PBEsol+DMFT run on MoTaV2S8 (space group P-6m2, no. 187) finished: largest long-lived d-shell local moment in the paramagnetic state = 0.583 Bohr magnetons, largest instantaneous d-shell magnetic moment = 1.848 Bohr magnetons
PBEsol+DMFT run on Na2TlFeO4 (space group P2/m) finished: largest long-lived d-shell local moment in the paramagnetic state = 4.747 Bohr magnetons, largest instantaneous d-shell magnetic moment = 4.769 Bohr magnetons
PBEsol+DMFT run on IrFe3 (space group R-3m, no. 166) finished: largest long-lived d-shell local moment in the paramagnetic state = 2.339 Bohr magnetons, largest instantaneous d-shell magnetic moment = 2.656 Bohr magnetons
PBEsol+DMFT run on NiCu2AsS4 (space group I-42m, no. 121) finished: largest long-lived d-shell local moment in the paramagnetic state = 0.500 Bohr magnetons, largest instantaneous d-shell magnetic moment = 1.063 Bohr magnetons, quasiparticle mass enhancement 1/Z = 2.041